Calculated properties

At the PBEsol + Landauer transport level, oxygen at a Σ7 (321)[$\bar{1}$11] symmetrical tilt grain boundary in face-centered cubic copper (at interstitial sites, 1.05 atoms nm⁻² of solute) (remark: the same calculation in r2SCAN missed its lab check on pure metals' clean boundaries; may not be converged) shows a solute-induced increase in specific grain boundary resistance of 0.117 fΩ m², a specific resistance of 0.272 fΩ m², an average electron reflection coefficient of 23.8 % and a Landauer–Büttiker conductance per unit area of 0.8735 ×10¹⁵ S/m².
According to LAK + Landauer transport, the F-decorated Σ9 (114)[1$\bar{1}$0] symmetric tilt grain boundary in bcc Mo (at interstitial sites, 2.37 atoms nm⁻² of solute) (remark: the same calculation in r2SCAN missed its lab check on pure metals' clean boundaries) has a solute-induced increase in specific grain boundary resistance of 0.115 fΩ m², a specific resistance of 1.07 fΩ m², an average electron reflection coefficient of 55.9 % and a Landauer–Büttiker conductance per unit area of 0.5221 ×10¹⁵ S/m².
According to r2SCAN + Landauer transport, interstitial O at the (10 $\bar{9}$ $\bar{1}$ 7)/(5 $\bar{1}$1 6 7) asymmetric grain boundary (22°) of hcp Ru (number 114 of 136 candidate sites, most stable first, ranked by a machine-learned force field, solute areal density 0.84 nm⁻²) (remark: this method missed its lab check on pure metals' clean boundaries) has a solute-induced increase in specific grain boundary resistance of 0.071 fΩ m², a specific resistance of 0.734 fΩ m², a mean electron reflection probability for incidence from the (10 $\bar{9}$ $\bar{1}$ 7) grain of 53.3 %, a mean electron reflection probability for incidence from the (5 $\bar{1}$1 6 7) grain of 54.4 % and a Landauer–Büttiker conductance per unit area of 0.7338 ×10¹⁵ S/m².